Calculated properties

the Bethe-Salpeter equation (on r2SCAN's bands, from HSE06's gap) run on NbO2Br (space group P21/m), gap: HSE06 finished: first bright exciton energy (based on the HSE06 gap) = 2.50 eV
the Bethe-Salpeter equation (on r2SCAN's bands, from HSE06's gap) run on CdCl3Tl (space group Cmcm), gap: HSE06 finished: first bright exciton energy (based on the HSE06 gap) = 4.01 eV